Calculated properties

We ran r²SCAN on a neutral Cd-on-Pb antisite (Cd_Pb) in PbCdSn₂Te₄ (space group P2/m, No. 10) (32-atom cell) and found that its average nearest-neighbor outward relaxation at the defect site is -0.107 Å and its largest displacement of a host atom is 0.113 Å.
When a neutral Te vacancy defect (Vac_Te) (next to 1 Cd and 3 Mg) in Mg₂Cd₃S₃Te₂ (space group Cm, No. 8) (30-atom cell) is calculated with r²SCAN, the average nearest-neighbor outward relaxation at the defect site is -0.452 Å and the largest displacement of a host atom is 0.772 Å.